Hf₂ZrS₆ in C2/m was studied in SevenNet-l3i5+D3(BJ) (machine-learned potential), where its softest optical mode frequency at q = 0 (negative if unstable) equals 52.97 cm^-1.
Fe4AsP in P4mm was studied in MACE-MPA-0 (machine-learned potential) (remark: not the ground state), where its GH equals 30.92 GPa, its VRH-averaged elastic modulus E equals 85.61 GPa, its elastic stiffness c11 equals 142.6 GPa, its elastic stiffness c12 equals 94.88 GPa, its elastic stiffness c13 equals 109.2 GPa and its elastic stiffness c33 equals 245.5 GPa.
Within PBEsol, a neutral O interstitial in MgSi2 in R-3m (48-atom cell) is found to have a maximum host-atom displacement of 0.271 angstrom.
Va_Ti[0] (next to 6 C) in Ti₄C₃N in R3̄m (vs. pure elements, 32 atoms/cell) was studied in PBE, where its defect formation enthalpy ΔHf equals 8.36 eV.
Within PW91, the (100) surface of C54 TiSi2 in Fddd (6.0 Å film) is found to have a work function φ of 3.98 eV. In the lab, TiSi2 (Fddd) shows a work function of 3.95 eV.
Va_Zn[0] (site 2 of 4) in Zn₄S₃Se in P3m1 (vs. pure elements, 32 atoms/cell) was studied in PBEsol (remark: doubtful: it includes the strain energy of another functional's geometry), where its defect formation enthalpy ΔHf equals 3.79 eV.
Within PBE+D3, Ag_Mg (site 1 of 3) in Mg₄H₇F in Amm2 (1 out of 8) (remark: doubtful: it includes the strain energy of another functional's geometry) is found to have a substitutional energy of 3.35 eV.
A neutral Si-on-P antisite (site 3 of 3) in a sheet of SiP (36-atom cell) was studied in PBEsol+D3, where its calculated maximum bandgap in the neighbourhood of the Fermi energy equals 0.825 eV and its calculated energy gap between occupied and unoccupied states equals 0.303 eV.
Within PET-OMat-S (machine-learned potential), Li6Sb2Se5S in P1 is found to have a GH of 16.99 GPa, a VRH-averaged elastic modulus E of 40.62 GPa, a highest Γ-point phonon frequency of the simulation cell of 342.1 cm^-1, an E_mix (ref. Li₃SbS₃ and Li₃SbSe₃, both R3̄) of 1.973 meV per atom, a Poisson's ratio (Voigt–Reuss–Hill average) of 0.195 and a longitudinal sound velocity vl (polycrystalline) of 3.496 km/s.
The (100) surface of InGa4As5 in Imm2 (6.2 Å film) was studied in HSEsol, where its ionisation energy equals 5.47 eV.
Within rev-vdW-DF2, a 2D form of Ge₂Bi₃SbTe₈ in Pm (1L) is found to have a mean nearest-neighbour distance of 3.011 angstrom, a thickness t measured between outermost atomic centres of 11.05 angstrom, a lattice constant a of 4.317 angstrom and a length of lattice vector b of 7.488 angstrom.
Within PBEsol, a (001)-oriented surface of AgPdMn₂As₂ in P4̄m2 (t_film = 13.0 Å) (remark: not the ground state) is found to have a mean nearest-neighbour distance of 2.644 angstrom, a separation of the film's two opposite outermost atomic planes of 10.70 angstrom and a shortest interatomic distance d_min of 2.505 angstrom.
Within revPBE, As_Bi (site 1 of 2) in Au₂InSnBi₂ in R3m (12.5% As-doped) is found to have a mean density of states in a window of roughly ±0.4 eV centred on EF of 0.441 states/eV per atom.
Within r2SCAN+rVV10, the (10-11) surface of hexagonal Ag2O in P-3m1 (12.1 Å film) is found to have a calculated electronic band gap of 0.00 eV. Measurements on bulk Ag2O (Pn-3m) find a band gap of 1.2 eV (approximate value).
A 2D form of Ga₂SeS in P3̄m1 (2 ML) was studied in HSE06@PBE, where its E_vac − E_CBM equals 3.69 eV.
A sheet of 3R-WS2 in R3m (1 layer) was studied in LDA, where its E_vac − E_CBM equals 4.03 eV.
A (001)-oriented surface of HfSnO₄ in P2/c (t_film = 5.3 Å) was studied in HSE06@PBE, where its ionisation energy equals 7.26 eV.
Within PBEsol+D3(BJ), a 2D form of LaI₂ (lanthanum diiodide) in I4/mmm (3 ML) is found to have a mean density of states in a window of roughly ±0.2 eV centred on EF of 0.391 states/eV per atom.
Within r2SCAN, Mn_Ag in delafossite AgRhO₂ in R3̄m (25% Mn-doped) (remark: doubtful: the moment doesn't fit the electron count, so bands are partly filled on this k-mesh) is found to have a total magnetization of the cell of 4.288 μB and a largest atomic spin magnetic moment of 4.125 μB.
The (0001) surface of Li2MnO2 in P-3m1 (15.7 Å film) was studied in PBEsol+U (remark: doubtful: it includes the strain energy of another functional's geometry), where its γ_surf equals 0.59 J m-2.
Within PBE, a (100)-oriented surface of Cd₂ZnTe₃ in I4̄m2 (t_film = 9.1 Å) is found to have an E_vac − E_CBM of 3.82 eV.
Within PBE, Ge_Al (site 2 of 4) in Al₇P₃As₄ in C2 (1 out of 14) (remark: doubtful) is found to have a total magnetization of the cell of 0.374 μB and a largest atomic spin magnetic moment of 0.049 μB.
Fe12SnPbBi2 in P-6m2 was studied in PBEsol, where its volume equals 14.3 A^3/atom.
A (112̄0)-oriented surface of 2H-SiGe (3.9 Å thick hydrogen-passivated film) was studied in r2SCAN, where its calculated electronic band gap equals 3.33 eV. Experimentally, Si0.5Ge0.5 (alloy, amorphous) has an optical gap of 1.43 eV (film, hydrogenated a-Si,Ge:H, about 50 at.% Ge, magnetron sputtered, Tauc plot).